First-principles data

Within r2SCAN, rhombohedral SrEu₂As₂O₈ (R3̄m) is found to have a site-resolved magnetic moment (Eu) of 6.72 μ_B. Within r2SCAN, hexagonal TmCo₃B₂ (thulium cobalt boride) (P6/mmm) is found to have a Tm 5d orbital occupancy per atom of 2.3, a band center ε_5d − E_F of occupied Tm states of -2.92 eV, a Co 3d orbital occupancy per atom of 7.8, a band center ε_3d − E_F of occupied Co states of -2.13 eV, a B 2p orbital occupancy per atom of 2.6 and a band center ε_2p − E_F of occupied B states of -4.00 eV. Within r2SCAN, tetragonal Cs₄Ag₃F₁₀ (cesium silver fluoride) (I4/mmm) is found to have a Drude plasma frequency of 2.26 eV, an RMS Fermi velocity of 4.03 ×10⁵ m/s, a ρλ of 39.6 ×10⁻¹⁶ Ω m², a smallest principal plasma frequency of 0.08 eV, a maximum plasma frequency of 2.77 eV and a ρλ product along the best axis of 26.4 ×10⁻¹⁶ Ω m². orthorhombic Fr₂O₂ (francium peroxide) (Immm) was studied in r²SCAN+rVV10, where its nearest-neighbour O–O distance equals 1.50 Å and its first-neighbor distance r(Fr–O) equals 2.98 Å.